Computed values

With PBEsol ΔSCF on r2SCAN+rVV10 geometries, we obtain for a surface O atom (bonded to Si, and to In of the adsorbate; accepting an H bond from O; 0.3 Å below the adsorbate-free surface's top heavy atom) beside the adsorbed product of the step O-InMe2* + O3 → O-InMe(CH2-OOOH)* (earlier: InMe3 binds at O-H and loses Me as CH4) on SiO$_{2}$(101) (α-cristobalite, single SiOH: 4.9 nm⁻²) (coverage 0.61 × 10¹⁴ cm⁻²) (remark: its lab check passed, but had no case like this; the product may have lower forms) an O 1s BE (vs. E$_{vac}$ of the adsorbate-free surface, one-point calibration to experiment) of 536.56 eV and an O 1s CLS relative to the substrate component of -1.38 eV.